Computed values

| formula | symmetry | system | theory | remark | result |
|---|---|---|---|---|---|
| Hf2OsRh | Fm-3m | - | r²SCAN | - | volume 17.1 Å³/atom |
| Na5LiB6O12 | C2 | temperature: 300 | Boltzmann equation in r2SCAN | - | mean width of the phonons, as a share of their frequency, at 300 K by the Boltzmann equation in r2SCAN 12.20 % |
| ferric vanadate | C2/m | - | r2SCAN+U, with HSE06's ε∞ | - | highest vibration at Γ, with the longitudinal shift 1044 cm⁻¹ |
| Cu2AuTaTe4 | P-42m | temperature: 600, bands: hse06, carriers: electrons, doping: 19 | strained cells' stresses (r2SCAN) | - | longitudinal modulus, as AMSET was given it 61 GPa |
| Hf2CoCuSn2 | P-42c | - | r²SCAN | - | bulk modulus 131 GPa |
| SrNiO3 | C2/m | (20-1) surface, no spin | r2SCAN+U+rVV10 | may be polar | surface energy 1.58 J/m2 |
| (132)-oriented Li6Cd5SnSb4 surface | I-4 | - | r²SCAN | - | surface energy 0.47 J/m2 |
| Sr2HfNbO6 | C2/m | - | r²SCAN | - | formation energy -3.33 eV/atom |
| ordered ZnI2.5Cl0.5 | C2 | - | HSEsol | - | calculated least direct gap 3.06 eV; calculated band gap with spin-orbit coupling 2.75 eV; density 4.25 g/cm³; energy above competing phases 9 meV/atom |
| RhTaO4 | I41md | - | r²SCAN | - | formation energy -2.19 eV/atom |
| LiSc(OCN)2(OH)2 | Cm | - | HSE06 | - | calculated band gap 5.55 eV |
| Ag2SnTeS2 | Imm2 | - | r2SCAN+rVV10 | - | bulk modulus 52 GPa |